Calculated properties

- rhombohedral C2TaV [R-3m, rhombohedral]: PBE cell volume per atom 10 Å³/atom
- monoclinic MoReS4 [C2/m, monoclinic]: r2SCAN+D3(BJ)-ATM calculated band gap E_g 0.0 eV
- LiC6 [P6/mmm], (10-10) surface, 3.7 Å film: PBE (remark: doubtful: it includes the strain energy of another functional's geometry) surface formation energy 3.6 J m-2
- pyrite-type CdS2, Se_S, site fraction 1/16: r2SCAN substitution energy 0.1 eV